HSE06-D3(BJ)//r2SCAN+rVV10 gives the reaction aniline → NHPh* + H* (by N-H scission, opening one of the surface's Si-Ge bonds) on hydrogen-passivated Si₀.₅Ge₀.₅(100)-(2×1) surface with a single H on every dimer atom (supercell area of 1.22 nm²) (remark: not checked against measurements; one random arrangement of the alloy) an E(adsorbed products) − E(separated reactants) of -0.53 eV.
RPBE//r2SCAN+rVV10 gives the etch step (*Si)SiF3 + Cl2(g) → *SiCl + SiClF3(g) (Cl2 breaking the last Si-Si back bond; once the site has reacted with 2 F2) on silicon (100) surface in the 2×1 reconstruction with one fluorine atom at each end of every dimer (in-plane cell area of 1.18 nm²) (remark: not checked against measurements; may include the relief of strain in an etched pit) a relative energy of the separated products (separated reactants = 0) of -3.37 eV.
optB88-vdW//r2SCAN+rVV10 predicts that the reaction WF6 → WF5* + F* at a full inhibitor layer of acetic acid (bound by AcOH → C2H3O2* + ½ H2; 5.6 per nm²) on bare TiN(100) surface (supercell area of 1.78 nm²) (remark: not checked against measurements; other bonds change too; the inhibitors move aside, over an unknown barrier) has an E(adsorbed products) − E(separated reactants) of -0.72 eV.
RPBE//r2SCAN+rVV10 predicts that the reaction HfCp(NMe2)3 → C11H22HfN3* + H* (by C-H scission; HfCp(NMe2)3 = (cyclopentadienyl)tris(dimethylamido)hafnium) on bare W(110) (1.13 nm² cell) (remark: not checked against measurements) has an E(adsorbed products) − E(separated reactants) of -0.25 eV.
rev-vdW-DF2 on r2SCAN+rVV10 geometries predicts that the reaction Si-N + H2 → Si-H + H-N of one molecule with one Si-N bond in Si₃N₄ with an amorphous structure (one bond chosen as representative, 1.74 Å long, coordination 4 N at the attacked Si and 3 Si at the leaving N, angles to the bond at that N 93° and 145°) (remark: the same calculation in r2SCAN+rVV10 missed its lab check on reaction energies; a learned potential made the glass; the attacked bond doesn't fully break) has a reaction energy relative to the gas-phase molecule and the pristine glass (negative = exothermic) of 1.16 eV.
r2SCAN+rVV10//rev-vdW-DF2 gives the elementary step SiCl₂N(CH₃)₂* → N(CH₃)₂* + SiCl₂* over the Si termination of hexagonal MoSi₂(10-11) (remark: not checked against measurements) a reaction energy relative to isolated adsorbed species, without coadsorbate interactions of -0.21 eV.
optB88-vdW//rev-vdW-DF2 gives the *AlH(N(CH₃)₃) → *Al(N(CH₃)₃) + *H step on copper (111) (remark: this method puts whole depositions too far uphill) a reaction energy relative to isolated adsorbed species, without coadsorbate interactions of 0.20 eV.
optB88-vdW//rev-vdW-DF2 gives Al(CH₃)₂* + IrCl(CO)₃* → Al(CH₃)₂Cl* + Ir(CO)₃* on IrAl(110) (Al/Ir termination) (remark: this method puts whole depositions too far uphill) a reaction energy relative to isolated adsorbed species, without coadsorbate interactions of -0.96 eV.
RPBE//rev-vdW-DF2 predicts that the reaction CH3CH(CH3)NC(CH3)NC(CH3)CH3* → CH3CH(CH3)NC(CH3)NC(CH2)CH3* + H* on Ni-terminated δ-Ni2Si(100) (axes b < a < c) (remark: not checked against measurements) has a reaction energy relative to isolated adsorbed species, without coadsorbate interactions of 0.16 eV.
r2SCAN+rVV10//rev-vdW-DF2 gives SiIN(CH₃)₂* dissociation to N(CH₃)₂* and SiI* on the Si termination of ZrSi₂(021) (c < a < b setting) (remark: not checked against measurements) a reaction energy relative to isolated adsorbed species, without coadsorbate interactions of -0.78 eV.
optB88-vdW//r2SCAN+rVV10 gives the reaction BuNH2 → C4H10N* + H* (by N-H scission; BuNH2 = butylamine) on bare Mo(110) (1.12 nm² cell) (remark: not checked against measurements) an E(adsorbed products) − E(separated reactants) of -2.30 eV.
optB88-vdW//rev-vdW-DF2 predicts that surface decomposition of CH₂CC* to CHCC* + H* on the Si termination of TaSi₂(10-12) (remark: not checked against measurements; the surface itself rearranges) has a reaction energy relative to isolated adsorbed species, without coadsorbate interactions of -0.22 eV.
rev-vdW-DF2//r2SCAN+rVV10 predicts that the ligand transfer Cl* + Zn(C2H5)2 → C2H5* + ZnCl(C2H5), which hands C2H5 to a top Co atom (originally bonded to 5 Cl) on CoCl2(10-14) (1.49 nm² cell) (remark: not checked against measurements; its electronic state is in doubt) has a ΔEr from isolated reactants to desorbed products of -0.22 eV, an energy change from the separated reactants to the products as adsorbed, desorption not included of -1.21 eV and an energy to desorb the gaseous product of 1.00 eV.
RPBE//rev-vdW-DF2 gives the elementary step CH₂CCC* + * → CH₂C* + C2* on Ru(10-15) (remark: not checked against measurements) a reaction energy relative to isolated adsorbed species, without coadsorbate interactions of -0.59 eV.
r2SCAN+rVV10//rev-vdW-DF2 predicts that the surface reaction AlH(CH₃)₂_ads → Al(CH₃)₂_ads + H_ads on NiAl(110), Al/Ni termination (remark: this method puts whole depositions too far uphill) has a reaction energy relative to isolated adsorbed species, without coadsorbate interactions of -0.14 eV.
optB88-vdW//rev-vdW-DF2 predicts that the reaction RhCl(CO)2* → RhCl(CO)* + CO* on Rh(111) (remark: this method puts whole depositions too far uphill) has a reaction energy relative to isolated adsorbed species, without coadsorbate interactions of -0.37 eV.
RPBE//rev-vdW-DF2 predicts that SiBr₂I₂(a) → SiBrI₂(a) + Br(a) on the Si-terminated (112) face of the tetragonal polymorph of WSi₂ (remark: not checked against measurements; an adsorbate has partly split; a pose with a barely broken bond is lower) has a reaction energy relative to isolated adsorbed species, without coadsorbate interactions of -1.14 eV.
rev-vdW-DF2//r2SCAN+rVV10 gives the reaction O-H* + HfI4 → O-HfI3* + HI at a full inhibitor layer of trimethoxy(propyl)silane (bound by Si(nPr)(OMe)3 + H* → SiC5H13O2* + CH4O; 2.5 per nm²) on a-HfO₂ with an OH site density of 6.7 sites/nm² (supercell area of 1.19 nm²) (remark: not checked against measurements; one patch of a glass that a learned potential made; the separated products may be too high) an overall energy change of reaction from isolated reactants to isolated products of -0.13 eV.
rev-vdW-DF2//r2SCAN+rVV10 gives the reaction O-H* + MoCp2H2 → O-MoH2(C5H5)* + CpH (MoCp2H2 = bis(cyclopentadienyl)dihydridomolybdenum) on methylated amorphous SiO₂ with 2.8 Si-CH₃/nm² and 1.4 OH/nm² (model of SiOCH) (supercell area of 1.45 nm²) (remark: not checked against measurements; one patch of a glass that a learned potential made; the slab may have a lower form) an E(adsorbed products) − E(separated reactants) of -0.20 eV, an overall energy change of reaction from isolated reactants to isolated products of 1.20 eV, an overall energy change from isolated reactants to isolated products (with annealing of the surface) of 0.98 eV and a ΔE_des (gaseous product) of 1.40 eV.
r2SCAN+rVV10//rev-vdW-DF2 gives the Langmuir–Hinshelwood reaction IrH(PF₃)₄* + H* → Ir(PF₃)₄* + H₂* on the Si termination of IrSi(011) (axis convention b < a < c) (remark: this method puts whole depositions too far uphill) a reaction energy relative to isolated adsorbed species, without coadsorbate interactions of 0.26 eV.
RPBE//rev-vdW-DF2 predicts that surface decomposition of SiClF* to SiCl* + F* on the Si termination of Mo₃Si(110) (remark: not checked against measurements) has a reaction energy relative to isolated adsorbed species, without coadsorbate interactions of -0.05 eV.
HSE06-D3(BJ)//r2SCAN+rVV10 predicts that the reaction N-H* + HfCp(NMe2)3 → N-Hf(NMe2)3* + CpH (HfCp(NMe2)3 = (cyclopentadienyl)tris(dimethylamido)hafnium) on AlN(0001), with NH2 on three in four of the top Al atoms and NH3 on the rest (1.00 nm² cell) (remark: not checked against measurements; other bonds change too; the polar slab has an unscreened field) has an overall energy change of reaction from isolated reactants to isolated products of 0.54 eV.
rev-vdW-DF2 predicts that the elementary step cyclo[CH₂CH₂CH₂CH₂CH]* → cyclo[CH₂CH₂CH₂CHCH]* + H* on the Ir(211) surface (remark: not checked against measurements) has a reaction energy relative to isolated adsorbed species, without coadsorbate interactions of -0.89 eV.
r2SCAN+rVV10//rev-vdW-DF2 predicts that the formation of Al* and I* from AlI* on an Al₃Ti(110) slab with Al termination (remark: this method puts whole depositions too far uphill) has a reaction energy relative to isolated adsorbed species, without coadsorbate interactions of 0.19 eV.
RPBE//rev-vdW-DF2 gives the reaction Sc(acac)2* + H* → Sc(acac)* + Hacac* on Sc/Si-terminated ScSi(010) (axes c < a < b) (Hacac: acetylacetone (enol), acac: acetylacetonate) (remark: this method puts whole depositions too far uphill; the program warned about an electronic state) a reaction energy relative to isolated adsorbed species, without coadsorbate interactions of 2.48 eV.
r2SCAN+rVV10//rev-vdW-DF2 predicts that TaNCl₃* dissociation into TaCl₃* and N* on the N-terminated ε-TaN(10-11) surface (remark: this method puts whole depositions too far uphill) has a reaction energy relative to isolated adsorbed species, without coadsorbate interactions of 0.96 eV.
r2SCAN+rVV10 predicts that the etch step *AlCl + *OH + HF(g) + HF(g) → *AlCl-F + HF(g) + H2O(g) (HF turning OH into H2O, with a second HF as the proton's relay) on chlorinated α-Al₂O₃(0001) surface with 5.1 terminal Cl/nm² and 5.1 bridging OH/nm² (in-plane cell area of 1.37 nm²) (remark: not checked against measurements; the product is barely a minimum) has an energy of reaction from infinitely separated reactants to surface-bound products prior to desorption of 0.31 eV.
rev-vdW-DF2//r2SCAN+rVV10 predicts that the reaction MoOF4 → MoOF3* + F* on hydroxylated ZrO₂(-111) in the monoclinic phase, with 4.5 bridging OH/nm² (supercell area of 1.33 nm²) (remark: not checked against measurements) has an E(adsorbed products) − E(separated reactants) of -1.43 eV.
optB88-vdW//r2SCAN+rVV10 gives the reaction GeH4 → GeH3* + H* on H/Ge(100)-(2×1) at one H per dimer atom (supercell area of 1.28 nm²) (remark: not checked against measurements) an E(adsorbed products) − E(separated reactants) of -0.33 eV.
rev-vdW-DF2 on r2SCAN+rVV10 geometries gives the reaction Si-O + HF → Si-F + H-O of one molecule with one Si-O bond in organosilicate glass (SiCOH) with one methyl group to each Si (modelled as Si22C22O33H66) (at one 1.63 Å bond picked as typical, with the attacked Si bonded to 3 O and 1 C, and the leaving O to 2 Si at an angle of 133° to the bond) (remark: the same calculation in r2SCAN+rVV10 missed its lab check on reaction energies; the glass is a bond-switching model) a reaction energy relative to the gas-phase molecule and the pristine glass (negative = exothermic) of -0.31 eV.
RPBE//rev-vdW-DF2 gives *Al(CH₃CH(CH₂)CH₃)3 + *CuI → *Al(CH₃CH(CH₂)CH₃)3I + *Cu over θ-CuAl₂(001) (Al-terminated) (remark: this method puts whole depositions too far uphill; the surface itself rearranges) a reaction energy relative to isolated adsorbed species, without coadsorbate interactions of 0.31 eV.
rev-vdW-DF2 gives the elementary step CH₂OH* + * → CH₂* + OH* on Ni(111) (remark: not checked against measurements) a reaction energy relative to isolated adsorbed species, without coadsorbate interactions of -0.72 eV.